{"formula": "Sc2MnCo2", "sg": "Immm", "xc": "DFT (r2SCAN)", "Sc-site Vzz [×10²¹ V/m²]": -2.95, "Sc quadrupolar asymmetry parameter ηQ": 0.04, "magnitude of CQ(Sc) [MHz]": 15.7, "highest-frequency Sc NQR line [MHz]": 3.36, "Mn-site Vzz [×10²¹ V/m²]": 7.78, "Mn quadrupolar asymmetry parameter ηQ": 0.01}